At the GGA-PBEsol level, TaMo2 (P-3m1) (lattice fixed to that of WMo2) shows a mean nearest-neighbor separation of 2.707 Å and an average distance from the Ta site to its 8 nearest neighbors of 2.723 Å. According to GGA-PBEsol, Ga3P2Sb (I-4m2) (lattice fixed to that of Ga3As2Sb) has a mean nearest-neighbor separation of 2.491 Å and an average distance from the P site to its 4 nearest neighbors of 2.461 Å.